First-principles data

Compound & Space group & Case & Method & Result \\
\hline
Ca2CuO3 & Immm & +1% uniaxial strain along [001] & HSE06 & density of states within about 0.2 eV of the Fermi level 0.089 states/eV per atom; energy relative to the unstrained cell 0.752 meV/atom; uniaxial stress, positive in tension 1.912 GPa \\
ordered Ga0.4Al0.6 & R-3m, no. 166 & - & PBEsol & density of states within about 0.2 eV of the Fermi level 0.420 states/eV per atom; Drude plasma energy (mean over directions) 11.83 eV; Drude plasma energy (in the basal plane) 11.56 eV; Drude plasma energy (along c) 12.36 eV; resistivity times mean free path, ρλ (mean over directions) 5.264 10⁻¹⁶ Ω m²; resistivity times mean free path, ρλ (in the basal plane) 5.465 10⁻¹⁶ Ω m² \\
Hf2SnSe4Te2 & P3m1 & on the lattice of Hf2TiSe4Te2 & r2SCAN & density of states within about 0.2 eV of the Fermi level 0.182 states/eV per atom \\
LuY4 & I4/m, no. 87 & - & HSE06 & density of states within about 0.2 eV of the Fermi level 1.465 states/eV per atom \\
ScCu2Zn & Fm-3m, no. 225 & on the lattice of ScAu2Zn & r2SCAN & density of states within about 0.2 eV of the Fermi level 0.649 states/eV per atom; mean Fermi velocity 5.091 10⁵ m/s; Drude plasma energy (mean over directions) 5.427 eV; resistivity times mean free path, ρλ (mean over directions) 9.766 10⁻¹⁶ Ω m² \\
TiAl & Fd-3m, no. 227 & - & LDA & density of states within about 0.2 eV of the Fermi level 1.608 states/eV per atom; mean Fermi velocity 2.124 10⁵ m/s; spin polarisation near the Fermi level 5.17 %; largest spin moment on one atom 0.387 μB \\
TiAgZnGa & Pmmm, no. 47 & - & MS-B86bl & density of states within about 0.2 eV of the Fermi level 0.575 states/eV per atom; mean Fermi velocity 4.334 10⁵ m/s \\
Pt3Al & Pm-3m, no. 221 & -3.6% biaxial strain in the (001) plane & PBEsol & density of states within about 0.2 eV of the Fermi level 0.636 states/eV per atom; mean Fermi velocity 3.936 10⁵ m/s; energy relative to the unstrained cell 50.31 meV/atom; mean in-plane stress, positive in tension -16.52 GPa \\
GdPd2In & Fm-3m, no. 225 & +2% biaxial strain in the (001) plane & PBEsol & density of states within about 0.2 eV of the Fermi level 0.593 states/eV per atom; mean Fermi velocity 5.878 10⁵ m/s; spin polarisation near the Fermi level -2.33 %; largest spin moment on one atom 7.001 μB; energy relative to the unstrained cell 5.157 meV/atom; mean in-plane stress, positive in tension 2.253 GPa \\
Ta2CrCo & Fm-3m, no. 225 & - & r2SCAN & density of states within about 0.2 eV of the Fermi level 0.520 states/eV per atom; mean Fermi velocity 3.522 10⁵ m/s; spin polarisation near the Fermi level 66.02 %; largest spin moment on one atom 1.395 μB \\
YSn2N3 & I4/mmm & - & r2SCAN+SOC & density of states within about 0.2 eV of the Fermi level 0.278 states/eV per atom \\
Y2Ni2Si & Immm, no. 71 & on the lattice of Sc2Ni2Si & LDA & density of states within about 0.2 eV of the Fermi level 0.627 states/eV per atom \\